Calculated properties

Formula & Space group & Case & Theory & Remark & Effective mass of electrons [m0] \\
\hline
PbCdSe$_{2}$ & P3m1, trigonal & under 6 GPa & r2SCAN & doubtful & 0.77 \\